{"compound": "beta-Ga2O3", "space_group": "C2/m", "system": "substitutional S on the O site, off-site S on a threefold O site with two octahedral Ga neighbors, q = +2", "method": "HSE06", "S self-force constant along the softest principal axis [eV/Å²]": 10.4, "intermediate principal value of the onsite force-constant tensor Φii of the sulfur atom [eV/Å²]": 20.2, "on-site force constant of S along the stiffest direction [eV/Å²]": 27.8}